First-principles data

[r2SCAN meta-GGA] InGaZnO4 (amorphous), O atom (bonded to 2 In, 1 Ga and 1 Zn; 3.27 Å from the defect) at an O vacancy holding one H (charge +1; as H on metal; the missing O was bonded to 1 Ga and 3 Zn; nearest metals Zn at 1.8 Å, Zn at 1.9 Å, Zn at 2.6 Å, Ga at 3.0 Å and In at 3.4 Å) (remark: not checked against measurements; a learned potential made the glass; without the cell's charged background, about 0.2 eV higher per unit of positive charge; with the core hole its sign may differ): initial-state O 1s binding-energy shift (relative to its element's mean in the defect-free film) = 0.08 eV, initial-state O 1s binding-energy shift (relative to the same atom without the defect) = -0.04 eV
[r2SCAN meta-GGA] amorphous indium gallium zinc oxide with an atomic ratio of In:Ga:Zn = 2:1:1, O atom (bonded to 3 In and 1 Ga; 2.95 Å from the defect) at interstitial H (charge +1; as a hydroxyl; nearest metals In at 2.6 Å, Ga at 2.6 Å, In at 2.7 Å, Ga at 2.8 Å and In at 2.8 Å) (remark: not checked against measurements; a learned potential made the glass; without the cell's charged background, about 0.2 eV higher per unit of positive charge; with the core hole its sign may differ): initial-state O 1s binding-energy shift (relative to its element's mean in the defect-free film) = 0.68 eV, initial-state O 1s binding-energy shift (relative to the same atom without the defect) = 0.30 eV
[r2SCAN meta-GGA] amorphous indium gallium zinc oxide with an atomic ratio of In:Ga:Zn = 1:3:2, O atom (bonded to 2 In and 1 Ga; 3.69 Å from the defect) at interstitial H (charge +1; as a hydroxyl; nearest metals Ga at 2.5 Å, In at 2.6 Å, Zn at 2.7 Å, Ga at 2.9 Å and Ga at 3.3 Å) (remark: not checked against measurements; a learned potential made the glass; without the cell's charged background, about 0.2 eV higher per unit of positive charge; with the core hole its sign may differ): initial-state O 1s binding-energy shift (relative to its element's mean in the defect-free film) = -0.20 eV, initial-state O 1s binding-energy shift (relative to the same atom without the defect) = -0.05 eV
[r2SCAN meta-GGA] amorphous In-Ga oxide (In:Ga = 1:1), O atom (bonded to 1 In and 2 Ga; 2.87 Å from the defect) at an O vacancy holding two H (charge 0; as two H on metals; the missing O was bonded to 2 In and 1 Ga; nearest metals Ga at 1.9 Å, In at 2.1 Å, In at 2.2 Å, Ga at 3.6 Å and In at 3.7 Å) (remark: not checked against measurements; a learned potential made the glass; with the core hole its sign may differ): initial-state O 1s binding-energy shift (relative to its element's mean in the defect-free film) = 0.02 eV, initial-state O 1s binding-energy shift (relative to the same atom without the defect) = -0.03 eV